* monoclinic HfO2 (P21/c), Au on Hf's site, charge 0, spin 1/2, about C1 symmetry, nucleus: Hf with 7 O at 2.07 to 2.16 Å, 2.07 Å from the atom with the most spin: DFT-HSE06 (remark: this charge is never the stable one; the isotropic part lacks core polarization) ¹⁷⁷Hf Fermi contact hyperfine interaction -23.8 MHz, dipolar ¹⁷⁷Hf hyperfine coupling constant T (A∥ = a<sub>iso</sub> + 2T) 0.66 MHz